RPBE//rev-vdW-DF2 predicts that the reaction CH* + O* → OH* + C* on Ru(10-11) (remark: not checked against measurements) has a reaction energy (each species adsorbed separately) of 0.57 eV. RPBE gives Mo(C) Σ3 (112)/[1-10] symmetric tilt grain boundary, bcc Mo host with C at the boundary (1 solute atom per 0.73 nm²) (remark: the same calculation in r2SCAN missed its lab check) a segregation energy from an interstitial site in bulk Mo (negative if bound) (most stable site) of -1.23 eV. HSE06 on r2SCAN+rVV10 geometries predicts that Ga-substituted wurtzite Al0.75Sc0.25N (8.33% cation-site substitution) ((0001) thin film, in-plane biaxial strain +1%, one Al32Sc12Ga4N48 quasirandom supercell, homogeneous ferroelectric switching along the path through the planar h-BN-like configuration) (remark: not checked against measurements) has a switching barrier of 241.1 meV per formula unit. LAK on r2SCAN geometries predicts that an O atom (bonded to 1 In and 2 Ga; 2.64 Å from the defect) at an O vacancy holding one H (charge -1; as H on metal; the missing O was bonded to 3 Ga; nearest metals Ga at 1.6 Å, In at 1.8 Å, Ga at 2.1 Å, Ga at 3.1 Å and Ga at 3.4 Å) in In-Ga-O in the amorphous phase (In:Ga at. ratio 1:5) (remark: such values missed their lab check; a learned potential made the glass; metals trap two of the electrons, and in HSE06 such forms are almost never as stable as charge +1; the sign means little, as η is near 1) has a quadrupole coupling C_Q of ¹⁷O of -5.08 MHz.